DFT results

clean W(110) surface, reaction HfCp(OMe)3 → C8H13HfO3* + H* (by C-H scission; HfCp(OMe)3 = (cyclopentadienyl)trimethoxohafnium) at a full inhibitor layer of aniline (bound by aniline → C6H6N* + ½ H2; 2.0 per nm²), less one molecule per cell,, 1.48 nm² supercell by r2SCAN+rVV10 -> r‡(C–H) for the reacting atoms 1.49 Å, r‡(H–W) for the reacting atoms 1.79 Å, r‡(C–W) for the reacting atoms 2.38 Å
clean Ru(0001) surface, reaction Ru(C6H6)(chd) → C12H13Ru* + H* (by C-H scission; Ru(C6H6)(chd) = (benzene)(1,3-cyclohexadiene)ruthenium) at a full inhibitor layer of acetic acid (bound by AcOH → C2H3O2* + ½ H2; 7.6 per nm²), less one molecule per cell,, 1.57 nm² supercell by r2SCAN+rVV10 -> r‡(C–H) for the reacting atoms 1.69 Å, r‡(H–Ru) for the reacting atoms 1.64 Å, r‡(C–Ru) for the reacting atoms 2.15 Å
bare Cu(111), reaction Hf(NMe2)4 → C8H23HfN4* + H* (by C-H scission; Hf(NMe2)4 = tetrakis(dimethylamido)hafnium) at a full inhibitor layer of 2,2,6,6-tetramethyl-3,5-heptanedione (enol) (bound by Hthd → C11H19O2* + ½ H2; 1.3 per nm²), less one molecule per cell,, 1.48 nm² cell by r2SCAN+rVV10 -> r‡(C–H) for the reacting atoms 1.76 Å, r‡(H–Cu) for the reacting atoms 1.72 Å, r‡(C–Cu) for the reacting atoms 2.58 Å
clean Mo(110) surface, reaction Mo(PhEt)2 → C16H19Mo* + H* (by C-H scission; Mo(PhEt)2 = bis(ethylbenzene)molybdenum) at a full inhibitor layer of butanethiol (bound by BuSH → C4H9S* + ½ H2; 5.9 per nm²), less one molecule per cell,, 1.54 nm² supercell by r2SCAN+rVV10 (remark: an unconfirmed saddle) -> r‡(C–H) for the reacting atoms 1.60 Å, r‡(H–Mo) for the reacting atoms 1.82 Å, r‡(C–Mo) for the reacting atoms 3.17 Å